| Compound | Space group | Case | Functional | Remark | Result | experimental value |
|---|---|---|---|---|---|---|
| orthorhombic Ru<sub>2</sub>YHoB<sub>4</sub> | Pmn2<sub>1</sub>, no. 31 | - | anisotropic Eliashberg theory in r²SCAN | - | T<sub>c</sub> (anisotropic Eliashberg, r2SCAN) 21.8 K | - |
| tetragonal Ta<sub>2</sub>ZrN | P4/nmm, no. 129 | - | Ziman's formula (on r²SCAN's electron-phonon coupling, with PBEsol's spin-orbit correction) | - | temperature coefficient of the phonon-limited resistivity at 300 K (r2SCAN, with any spin-orbit correction) 0.372 % per K | - |
| Nb17V6Tc8O16 | P4mm | - | r²SCAN | - | bulk elastic modulus 258 GPa | - |
| PbHgS | P21/m | (20-1) surface | r²SCAN+rVV10 | - | γ<sub>surf</sub> 0.28 J/m2 | - |
| monoclinic Pd<sub>3</sub>P<sub>4</sub>S<sub>2</sub> | P2<sub>1</sub>/c, no. 14 | - | r²SCAN+rVV10 | - | modulus of elasticity in shear 34 GPa; Young modulus 89 GPa | - |
| triclinic Cu<sub>3</sub>ThLaBaSb<sub>4</sub> | P1, no. 1 | - | strained cells' stresses (r²SCAN+rVV10) | - | AMSET input longitudinal modulus 136 GPa | - |
| ZrSiO | P4/nmm | - | r²SCAN | - | E<sub>form</sub> -1.94 eV per atom | - |
| hexagonal TaP | P-6m2, no. 187 | (11-22) face | r²SCAN | - | γ<sub>surf</sub> 2.55 J/m2 | - |
| rhombohedral Cr<sub>2</sub>O<sub>3</sub> | R-3c, no. 167 | - | r²SCAN+U | - | E<sub>form</sub> -2.38 eV per atom | formation enthalpy -1128.4 kJ/mol (hexagonal, 298 K) |
| monoclinic P<sub>2</sub>O<sub>5</sub> | C2/c, no. 15 | (10-1) face | r²SCAN | - | E<sub>vac</sub> − E<sub>VBM</sub> 8.61 eV | - |
| In3AsS3 | Cm | - | HSE06 | - | theoretical band-gap energy 1.25 eV | - |
| tetragonal Ti<sub>16</sub>Sc<sub>15</sub>N<sub>32</sub> | P-4m2, no. 115 | wavelength: 633, thickness: 10 | r²SCAN | - | variation of reflectance R with polarisation at 633 nm 6 points; spectrally averaged (400–700 nm) volume-normalised absorption of a small nanosphere in water 11.8 μm² per μm³; spectrally averaged (700–1350 nm) volume-normalised absorption of a small nanosphere in water 23.8 μm² per μm³; mean imaginary relative permittivity ε″ due to interband transitions in the 800–2500 nm range 10.3 | - |
| tetragonal Ga<sub>8</sub>Cu<sub>2</sub>Sr | I4/mmm, no. 139 | (116) face | r²SCAN | - | workfunction 4.23 eV | - |
| orthorhombic Bi<sub>2</sub>AgPdTiNa | I2<sub>1</sub>2<sub>1</sub>2<sub>1</sub>, no. 24 | - | r²SCAN | - | net magnetization 0.00 Bohr magnetons per atom | - |
| KHoS2 | R-3m | carriers: electrons | PBEsol, with the gap widened to HSE06's | 4f levels left out | optical dielectric constant ε<sub>∞</sub> with the gap opened to match HSE06 4.5; static dielectric constant with the band gap corrected to the HSE06 value 13.0 | - |
| trigonal ordered BiTa<sub>1.5</sub>Nb<sub>1.5</sub>S<sub>6</sub> | P321, no. 150 | temperature: 300 | Boltzmann equation in r²SCAN | - | r2SCAN average phonon linewidth-to-frequency ratio at 300 K 0.6 %; coherence fraction κ<sub>C</sub>/(κ<sub>P</sub> + κ<sub>C</sub>) at 300 K from r2SCAN BTE calculations 3.44 % | - |
| cubic NdSr<sub>3</sub>Ge<sub>4</sub>O<sub>12</sub> | Im-3m, no. 229 | - | r²SCAN+rVV10 | - | modulus of elasticity in shear 123 GPa; Young modulus 304 GPa | - |
| orthorhombic ZrMg<sub>4</sub>N<sub>4</sub> | Cmcm, no. 63 | - | HSE06 | - | volume per atom 12.9 Å³ per atom | - |
| tetragonal Ga<sub>2</sub>Se<sub>5</sub> | I4/m, no. 87 | - | r²SCANh | without LO-TO splitting | highest-frequency Γ mode without LO–TO splitting 295 cm⁻¹ | - |
| monoclinic Al<sub>2</sub>Ge<sub>3</sub>O<sub>9</sub> | P2/m, no. 10 | - | HSE06 | - | theoretical min. direct gap 3.50 eV; theoretical band-gap energy (incl. SOC) 3.50 eV; ρ<sub>calc</sub> 4.67 g/cm^3; energy relative to the most stable decomposition products 58 meV per atom | - |
| Na3BSe3 | C2/c | - | HSE06 | - | net magnetization 0.00 Bohr magnetons per atom | - |
| orthorhombic Ta<sub>2</sub>CuO<sub>6</sub> | Pbcn, no. 60 | - | r²SCAN | - | theoretical band-gap energy 0.48 eV | Ta2CuO6 (phase not stated): band gap 2.4 eV (approximate) |
| orthorhombic In<sub>2</sub>BiS<sub>4</sub> | Imma, no. 74 | - | r²SCAN+rVV10 | - | ρ<sub>calc</sub> 5.25 g/cm^3; energy relative to the most stable decomposition products 120 meV per atom; E<sub>coh</sub> 3.42 eV per atom; DOS at E<sub>F</sub> 0.25 per eV per atom | - |
| orthorhombic MnCdO<sub>3</sub> | Pnma, no. 62 | - | r²SCAN+U | - | bulk elastic modulus 198 GPa | - |